Simulation summary

When Ca3Au3Ga [C2/m, no. 12] is calculated with DFT (r2SCAN), the formation energy from the elements is -0.78 eV/atom.
We ran DFT (r2SCAN) on Hf2V2O8(SO4) [Cc] and found that its formation energy from the elements is -2.72 eV/atom.
We ran DFT (r2SCAN) on Pd3Bi [Pmma, no. 51] and found that its formation energy from the elements is -0.24 eV/atom.
We ran DFT (r2SCAN) on Ba6NiPtAu2 [R3, no. 146] and found that its formation energy from the elements is -0.47 eV/atom.
When La2Cu3Ge5 [Ibam, no. 72] is calculated with DFT (r2SCAN), the formation energy from the elements is -0.51 eV/atom.
We ran DFT (r2SCAN) on CdPuO4(OH)2 [P1, no. 1] and found that its formation energy from the elements is -1.51 eV/atom.
When Ca2RhPdZn [Imm2, no. 44] is calculated with DFT (r2SCAN), the formation energy from the elements is -0.61 eV/atom.
When Y2In3 [Fdd2, no. 43] is calculated with DFT (r2SCAN), the formation energy from the elements is -0.60 eV/atom.
We ran DFT (r2SCAN) on Er12Re5C15 [P-62m] and found that its formation energy from the elements is -0.54 eV/atom.
We ran DFT (r2SCAN) on ordered CaMg0.2Zn0.8 [P4/mmm, no. 123] and found that its formation energy from the elements is -0.20 eV/atom.
When MnTi5Te10 [P-1, no. 2] is calculated with r2SCAN+rVV10, the formation energy from the elements is -0.81 eV/atom.
When PtAg4Au7 [P-1] is calculated with DFT (r2SCAN), the formation energy from the elements is -0.05 eV/atom.
We ran DFT (r2SCAN) on Ta4Rh3 [P6/mmm, no. 191] and found that its formation energy from the elements is -0.41 eV/atom.
When CuPdBr4 [C2/m, no. 12] is calculated with r2SCAN+U+rVV10, the formation energy from the elements is -0.40 eV/atom.
We ran DFT (r2SCAN) on Ca2Au15In2 [R-3m, no. 166] and found that its formation energy from the elements is -0.30 eV/atom.
When MgPdSn2 [Cmcm, no. 63] is calculated with DFT (r2SCAN), the formation energy from the elements is -0.32 eV/atom.
When VCo2Zn [P4/mmm, no. 123] is calculated with DFT (r2SCAN), the formation energy from the elements is -0.11 eV/atom.
When Na3LiNiTeO6 [C2, no. 5] is calculated with r2SCAN+U, the formation energy from the elements is -1.73 eV/atom.
We ran DFT (r2SCAN) on BaRhGe2 [Cmcm, no. 63] and found that its formation energy from the elements is -0.64 eV/atom.
When NiCrO4 [C2/m] is calculated with r2SCAN+U, the formation energy from the elements is -1.54 eV/atom.
We ran r2SCAN+rVV10 on K3TaPo3Se [R3m, no. 160] and found that its formation energy from the elements is -0.84 eV/atom.
When CuAl [P4/nmm, no. 129] is calculated with DFT (r2SCAN), the formation energy from the elements is -0.14 eV/atom. In the lab, CuAl (C2/m) shows a formation enthalpy of -9.5 kcal/mol (298 K).
We ran r2SCAN+rVV10 on Ba6PN2F3 [C2/m, no. 12] and found that its formation energy from the elements is -2.08 eV/atom.
We ran DFT (r2SCAN) on MgAg2Au3 [Cmmm, no. 65] and found that its formation energy from the elements is -0.26 eV/atom.